Computed values

Sn₂La₃Ca₃ (Pmmm, No. 47) ((001) in-plane biaxial strain of -1.5%) was studied in optB88-vdW, where its DOS within ~0.2 eV of EF equals 0.969 states/eV per atom, its ΔE vs. the undeformed cell equals 3.656 meV atom⁻¹ and its half-trace of the in-plane stress tensor (compression negative) equals -1.186 GPa. Within DFT (PBE), Ta₃CN₂ (Amm2, No. 38) (+0.8% axial strain in the [100] direction) (remark: doubtful: the average over energy may be far from the value at the Fermi level itself, and can even change the other way) is found to have a DOS within ~0.2 eV of EF of 0.224 states/eV per atom. Within LAK, Ti₂CSi (R3̄m, No. 166) is found to have a DOS within ~0.2 eV of EF of 0.420 states/eV per atom and a ⟨vF⟩ of 4.569 10⁵ m/s. Within DFT (LDA), TaSiGe2 (P-4m2) (remark: doubtful: the cell isn't fully relaxed) is found to have a DOS within ~0.2 eV of EF of 0.740 states/eV per atom and a ⟨vF⟩ of 3.603 10⁵ m/s.